Simulation summary

Crystal; System; Functional; Remark; Result
vitreous GeSe; reaction Ge-Ge + HF → Ge-F + H-Ge of one molecule with one Ge-Ge bond, at one 2.5 Å bond picked for a low product, with the attacked Ge bonded to 3 Se and 1 Ge, and the leaving Ge to 4 Ge at angles of 82°, 107° and 112° to the bond; transition-state theory on r2SCAN+rVV10; "not checked against measurements; a learned potential made the glass; no tunnelling or back reaction"; "log₁₀(k_0/s⁻¹) at 25 °C, with the zero-point term absorbed into the prefactor k_0 14.6; log₁₀ of the elementary-step rate constant in s⁻¹ once the molecule has reached the bond, at 400 °C 5.0; common logarithm of the rate per bond in s⁻¹ at sorption equilibrium with 1 bar of gas at 400 °C -2.8; log₁₀(k_0/s⁻¹) at 400 °C, with the zero-point term absorbed into the prefactor k_0 13.8; log₁₀ of the elementary-step rate constant in s⁻¹ once the molecule has reached the bond, at 900 °C 8.5; common logarithm of the rate per bond in s⁻¹ at sorption equilibrium with 1 bar of gas at 900 °C 1.1"
vitreous MgSiO₃; reaction Mg-O + NH3 → Mg-NH2 + H-O of one molecule with one Mg-O bond, at one 1.88 Å Mg–O bond chosen for a low-energy product, with the attacked Mg bonded to 4 O and the leaving O bonded to 1 Si and 2 Mg at 118° and 119° to the bond; transition-state theory on r2SCAN+rVV10; "not checked against measurements; a learned potential made the glass; other bonds change too; the attacked bond doesn't fully break; no tunnelling or back reaction"; "log₁₀(k_0/s⁻¹) at 25 °C, with the zero-point term absorbed into the prefactor k_0 15.1; log₁₀(k_0/s⁻¹) at 400 °C, with the zero-point term absorbed into the prefactor k_0 13.8; log₁₀(k_0/s⁻¹) at 900 °C, with the zero-point term absorbed into the prefactor k_0 13.4"